DFT results

1. AuIn4 [No. 12], (100) face, 12.3 Å slab: r2SCAN+rVV10 work function 4.2 eV
2. Mg3SSe2 [No. 44], point defect In_{Mg} (next to 1 S and 3 Se), 1-in-15 replacement: DFT-PBEsol substitution energy 2.5 eV
3. WMoSe4 [No. 12], 2D sheet, 1-layer: PBE+D3(BJ) formation energy -0.5 eV/atom
4. PtS [P42/mmc], (101) surface, 15.1 Å film: SevenNet-l3i5 (machine-learned potential) surface energy 0.6 J/m2
5. In3AsSb2 [No. 164], (11-20) face, 4.1 Å slab: DFT-PBEsol (remark: doubtful) density of states within about 0.2 eV of the Fermi level 0.090 states/eV per atom
6. CoFe [No. 65], (100) face, 6.9 Å slab: DFT-PBEsol surface energy 2.9 J/m2
7. MgSnBi2 [No. 160], (11-20) face, 9.7 Å slab: DFT-PBE mean distance to the nearest neighbour 2.893 Å, distance between the film's outermost nuclei 8.467 Å, shortest distance between two atoms 2.838 Å
8. Hf4Zr2C3N3 [No. 8], neutral point defect V_{N} (site 3 of 3), 24-site supercell, all Δμ = 0 relative to the elemental phases: DFT (LDA) (remark: doubtful: it includes the strain energy of another functional's geometry) formation energy 4.3 eV
9. Mg4PBr5 [No. 189], (10-10) face, 13.6 Å slab: revPBE+D3(BJ) ionization energy 5.9 eV
10. Bi2Br3Cl3, 2D sheet: WC (remark: doubtful: it includes the strain energy of another functional's geometry) energy of mixing from BiBr3 and BiCl3 as such sheets 0.980 meV/atom
11. CoPdNi [No. 107], (100) face, 3.9 Å slab: PET-OMat-S (machine-learned potential) surface energy 2.0 J/m2
12. WSTe [No. 187], neutral point defect V_{S}, 24-atom supercell at -1.2% (0001) epitaxial strain: PBE+D3(BJ) mean outward shift of the defect site's first shell of neighbours -0.025 Å, largest shift of a host atom 0.033 Å